Simulation summary

According to HSE06, Be2ZnCd2SSe4 (Cm) has a mean separation ⟨d⟩ between cadmium and its 4 closest neighbors of 2.585 Å and a mean separation ⟨d⟩ between zinc and its 4 closest neighbors of 2.434 Å.
According to r2SCAN, Cd₃HgBeSTe₄ (Pm, monoclinic) has a mean separation ⟨d⟩ between cadmium and its 4 closest neighbors of 2.745 Å and a mean separation ⟨d⟩ between mercury and its 4 closest neighbors of 2.766 Å.
At the HSE06 level, ZnCd₃Ga₂N₂O₄ (P1, triclinic) shows a mean separation ⟨d⟩ between cadmium and its 4 closest neighbors of 2.230 Å.
At the PBEsol level, Zn₃CdHgSeTe₄ (Pm, monoclinic) shows a mean separation ⟨d⟩ between cadmium and its 4 closest neighbors of 2.748 Å and a mean separation ⟨d⟩ between zinc and its 4 closest neighbors of 2.611 Å.
At the HSE06 level, Hg₂Zn₃CdS₂Se₄ (P1, triclinic) shows a mean separation ⟨d⟩ between cadmium and its 4 closest neighbors of 2.593 Å.
According to r2SCAN, Mg2CdHgSeTe3 (Pm) has a mean separation ⟨d⟩ between cadmium and its 4 closest neighbors of 2.801 Å and a mean separation ⟨d⟩ between mercury and its 4 closest neighbors of 2.803 Å.
At the PBEsol level, ZnCdHg4S2Se4 (Cm) shows a mean separation ⟨d⟩ between cadmium and its 4 closest neighbors of 2.577 Å and a mean separation ⟨d⟩ between zinc and its 4 closest neighbors of 2.399 Å.
According to PBEsol, K₂PdCd₂Cl₈ (C2/m, monoclinic) has a mean separation ⟨d⟩ between cadmium and its 4 closest neighbors of 2.591 Å.
At the r2SCAN level, Mg₂CdSe₃ (C2/m, monoclinic) shows a mean separation ⟨d⟩ between cadmium and its 4 closest neighbors of 2.805 Å and a mean separation ⟨d⟩ between magnesium and its 4 closest neighbors of 2.756 Å.
According to r2SCAN, Cu₄ZnCdAl₂Te₈ (Amm2, orthorhombic) has a mean separation ⟨d⟩ between cadmium and its 4 closest neighbors of 2.794 Å.
According to r2SCAN, Zn₃CdHg₆S₂Te₈ (Cm, monoclinic) has a mean separation ⟨d⟩ between cadmium and its 4 closest neighbors of 2.750 Å and a mean separation ⟨d⟩ between zinc and its 4 closest neighbors of 2.597 Å.
At the HSE06 level, Zn₃CdSe₄ (Amm2, orthorhombic) shows a mean separation ⟨d⟩ between cadmium and its 4 closest neighbors of 2.627 Å.
At the r2SCAN level, Hg₂Zn₅Cd₃S₂Te₈ (P1, triclinic) shows a mean separation ⟨d⟩ between cadmium and its 4 closest neighbors of 2.763 Å.
At the HSE06 level, MgCdTi₂N₄ (Pc, monoclinic) shows a mean separation ⟨d⟩ between cadmium and its 4 closest neighbors of 2.267 Å and a mean separation ⟨d⟩ between magnesium and its 4 closest neighbors of 2.109 Å.
At the PBEsol level, Hg2MgCd5Te8 (Pm) shows a mean separation ⟨d⟩ between cadmium and its 4 closest neighbors of 2.813 Å and a mean separation ⟨d⟩ between magnesium and its 4 closest neighbors of 2.790 Å.
According to r2SCAN, CdC2N2S2 (C2/c) has a mean separation ⟨d⟩ between cadmium and its 4 closest neighbors of 2.415 Å.
According to r2SCAN, Cs₂BaCdHgS₄ (Cm, monoclinic) has a mean separation ⟨d⟩ between cadmium and its 4 closest neighbors of 2.604 Å and a mean separation ⟨d⟩ between mercury and its 4 closest neighbors of 2.640 Å.
At the r2SCAN level, ZnCd5B2P2O14 (P1) shows a mean separation ⟨d⟩ between cadmium and its 4 closest neighbors of 2.257 Å.
According to r2SCAN, Zn₃CdHg₆S₄Te₆ (Pm, monoclinic) has a mean separation ⟨d⟩ between cadmium and its 4 closest neighbors of 2.723 Å and a mean separation ⟨d⟩ between zinc and its 4 closest neighbors of 2.529 Å.
At the r2SCAN level, Cd₃Hg₅Be₂S₂Te₈ (Pm, monoclinic) shows a mean separation ⟨d⟩ between cadmium and its 4 closest neighbors of 2.733 Å and a mean separation ⟨d⟩ between mercury and its 4 closest neighbors of 2.767 Å.